Calculated properties

r²SCAN with half a core hole predicts that an O atom (of a hydroxyl; neighbours Zn at 2.01 Å (which has 5 O), Zn at 2.01 Å (4 O), Zn at 2.02 Å (4 O); H at 0.971 Å; 0.97 Å from the defect) at interstitial H (charge +1; as a hydroxyl; nearest metals Zn at 2.2 Å, Zn at 2.4 Å, Zn at 2.4 Å, Zn at 2.5 Å and Zn at 3.2 Å) in a-In–Ga–Zn–O with cation ratio In:Ga:Zn = 2:1:3 (remark: such values missed their lab check; a learned potential made the glass; includes a lasting rearrangement of the glass) has a chemical shift of the O K absorption edge onset vs. the same atom with the defect absent of 1.99 eV and a shift in the center of gravity of the O K-edge absorption relative to the same atom without the defect of 1.18 eV.
r²SCAN with half a core hole predicts that an O atom (neighbours Ga at 1.80 Å (which has 4 O), Ga at 1.88 Å (4 O), In at 2.13 Å (5 O); 1.42 Å from the defect) at an O vacancy (charge +2; the missing O was bonded to 1 In and 2 Ga; nearest metals Ga at 1.7 Å, Ga at 1.9 Å, In at 2.2 Å, In at 3.2 Å and Ga at 3.5 Å) in amorphous In-Ga mixed oxide with a molar In-to-Ga ratio of 1:2 (remark: such values missed their lab check; a learned potential made the glass) has a chemical shift of the O K absorption edge onset vs. the same atom with the defect absent of 0.49 eV and a shift in the center of gravity of the O K-edge absorption relative to the same atom without the defect of -0.16 eV.
r²SCAN with a full core hole predicts that an O atom (neighbours Ga at 1.87 Å (which has 4 O), Zn at 2.13 Å (5 O), Ga at 2.19 Å (5 O), In at 2.26 Å (6 O); 2.6 Å from the defect) at an O vacancy (charge +2; the missing O was bonded to 1 In and 2 Ga; nearest metals In at 2.2 Å, Ga at 2.4 Å, Ga at 2.8 Å, Ga at 2.9 Å and Zn at 3.0 Å) in a-In–Ga–Zn–O with cation ratio In:Ga:Zn = 1:3:2 (remark: such values missed their lab check; a learned potential made the glass) has a chemical shift of the O K absorption edge onset vs. the same atom with the defect absent of 0.10 eV and a shift in the center of gravity of the O K-edge absorption relative to the same atom without the defect of -0.25 eV.
LAK with a full core hole on r²SCAN geometries gives a hydroxyl's O at interstitial H (charge +1) in a-In–Ga–Zn–O with cation ratio In:Ga:Zn = 3:1:2 (remark: such values missed their lab check; a learned potential made the glass; some sites aren't minima in HSE06; some sites include a lasting rearrangement of the glass) a per-atom defect-induced shift of the O K-edge onset, averaged over the 3 O sites coordinated by 2 In of 1.95 eV, a mean shift of the O K-edge absorption onset for the 9 sites coordinated by 2 In and 1 Zn, relative to the same atom in the defect-free structure of 2.02 eV, a per-atom defect-induced shift of the O K-edge onset, averaged over the 6 O sites coordinated by 3 In of 2.09 eV, an O K-edge XAS center-of-mass shift vs. the same atom with no defect (avg. of 29 sites) of 0.97 eV, an O K-edge absorption centroid shift relative to the same atom without the defect, minimum over 29 sites of 0.61 eV and a ΔE_centroid (O K-edge XAS, same atom with defect minus without, max over 29 sites) of 1.58 eV.
LAK with a full core hole on r²SCAN geometries gives an O atom (of a hydroxyl; neighbours Zn at 1.94 Å (which has 4 O), Zn at 2.08 Å (4 O), Zn at 2.12 Å (4 O); H at 0.967 Å; 0.97 Å from the defect) at interstitial H (charge +1; as a hydroxyl; nearest metals Zn at 2.4 Å, Zn at 2.6 Å, Zn at 2.6 Å, Zn at 2.6 Å and Zn at 2.7 Å) in amorphous Ga-Zn mixed oxide with a molar Ga-to-Zn ratio of 1:5 (remark: such values missed their lab check; a learned potential made the glass) a chemical shift of the O K absorption edge onset vs. the same atom with the defect absent of 1.78 eV and a shift in the center of gravity of the O K-edge absorption relative to the same atom without the defect of 0.86 eV.
LAK with a full core hole on r²SCAN geometries predicts that an O atom (neighbours Zn at 1.91 Å (which has 4 O), In at 2.09 Å (5 O), In at 2.16 Å (6 O), Ga at 2.31 Å (4 O); 2.34 Å from the defect) at an O vacancy (charge 0; the missing O was bonded to 1 In, 1 Ga and 2 Zn; nearest metals In at 1.5 Å, Ga at 1.8 Å, Zn at 1.8 Å, Zn at 2.8 Å and Ga at 3.7 Å) in a-In–Ga–Zn–O with cation ratio In:Ga:Zn = 2:1:1 (remark: such values missed their lab check; a learned potential made the glass) has a chemical shift of the O K absorption edge onset vs. the same atom with the defect absent of -0.50 eV and a shift in the center of gravity of the O K-edge absorption relative to the same atom without the defect of -0.37 eV.
LAK with a full core hole on r²SCAN geometries gives an O atom (neighbours Zn at 1.90 Å (which has 3 O), In at 2.11 Å (5 O), In at 2.14 Å (6 O), In at 2.46 Å (6 O); 2.28 Å from the defect) at an O vacancy (charge +2; the missing O was bonded to 2 In and 1 Zn; nearest metals In at 2.3 Å, Zn at 2.4 Å, In at 2.6 Å, Zn at 2.9 Å and In at 3.1 Å) in a-In–Ga–Zn–O with cation ratio In:Ga:Zn = 4:1:1 (remark: such values missed their lab check; a learned potential made the glass) a chemical shift of the O K absorption edge onset vs. the same atom with the defect absent of 0.02 eV and a shift in the center of gravity of the O K-edge absorption relative to the same atom without the defect of -0.31 eV.
r²SCAN with a full core hole gives an O atom (of a hydroxyl; neighbours Zn at 2.02 Å (which has 4 O), Zn at 2.04 Å (4 O), Zn at 2.20 Å (5 O); H at 0.972 Å; 0.97 Å from the defect) at interstitial H (charge +1; as a hydroxyl; nearest metals Zn at 2.4 Å, Zn at 2.4 Å, Zn at 2.6 Å, Zn at 2.7 Å and Zn at 2.7 Å) in amorphous In-Zn mixed oxide with a molar In-to-Zn ratio of 1:5 (remark: such values missed their lab check; a learned potential made the glass) a chemical shift of the O K absorption edge onset vs. the same atom with the defect absent of 1.73 eV and a shift in the center of gravity of the O K-edge absorption relative to the same atom without the defect of 0.67 eV.
r²SCAN with half a core hole gives the O atom (of those within 4 Å) whose 1s level changes most at an O vacancy (charge 0) in a-InGaZnO₄ (cooling rate 3 K/ps) (remark: such values missed their lab check; a learned potential made the glass; some sites may ionize in a larger cell; some sites include a lasting rearrangement of the glass) a mean shift of the O K-edge absorption onset for the 5 sites coordinated by 1 In and 2 Ga, relative to the same atom in the defect-free structure of -0.45 eV, an O K-edge NEXAFS onset shift from the defect-free reference at the same atom, averaged over 6 sites with 1 In, 1 Ga and 1 Zn nearest neighbors of -0.61 eV, an O K-edge XAS center-of-mass shift vs. the same atom with no defect (avg. of 31 sites) of -0.13 eV, an O K-edge absorption centroid shift relative to the same atom without the defect, minimum over 31 sites of -0.64 eV and a ΔE_centroid (O K-edge XAS, same atom with defect minus without, max over 31 sites) of 0.33 eV.
r²SCAN with half a core hole gives an O atom (of a hydroxyl; neighbours In at 2.07 Å (which has 6 O), In at 2.17 Å (5 O); H at 0.979 Å; 0.98 Å from the defect) at interstitial H (charge +1; as a hydroxyl; nearest metals In at 2.5 Å, In at 2.5 Å, In at 2.7 Å, Zn at 3.0 Å and In at 3.3 Å) in a-In–Ga–Zn–O with cation ratio In:Ga:Zn = 2:1:2 (remark: such values missed their lab check; a learned potential made the glass) a chemical shift of the O K absorption edge onset vs. the same atom with the defect absent of 1.97 eV and a shift in the center of gravity of the O K-edge absorption relative to the same atom without the defect of 1.46 eV.
r²SCAN with half a core hole gives an O atom (neighbours Ga at 1.84 Å (which has 4 O), Ga at 1.95 Å (3 O), Zn at 2.03 Å (4 O), Zn at 2.38 Å (5 O); 3.26 Å from the defect) at an O vacancy (charge 0; the missing O was bonded to 2 Ga and 1 Zn; nearest metals Ga at 1.5 Å, Ga at 1.5 Å, Zn at 2.3 Å, Ga at 2.9 Å and Ga at 3.3 Å) in amorphous Ga-Zn oxide (Ga:Zn = 2:1) (remark: such values missed their lab check; a learned potential made the glass) a chemical shift of the O K absorption edge onset vs. the same atom with the defect absent of -0.57 eV and a shift in the center of gravity of the O K-edge absorption relative to the same atom without the defect of 0.01 eV.
r²SCAN with a full core hole predicts that an O atom (neighbours In at 2.08 Å (which has 5 O), In at 2.20 Å (6 O), In at 2.29 Å (5 O), In at 2.45 Å (6 O); 2.32 Å from the defect) at an O vacancy (charge +2; the missing O was bonded to 4 In; nearest metals In at 2.5 Å, In at 2.5 Å, In at 2.5 Å, In at 2.7 Å and In at 3.5 Å) in amorphous In2O3 (remark: such values missed their lab check; a learned potential made the glass) has a chemical shift of the O K absorption edge onset vs. the same atom with the defect absent of -0.75 eV and a shift in the center of gravity of the O K-edge absorption relative to the same atom without the defect of -0.32 eV.